LDA gives rhombohedral BaTiO₃ (remark: doubtful: it includes the strain energy of another functional's geometry) a relative energy E_rel (reference: Amm2 structure) of -0.65 meV atom⁻¹.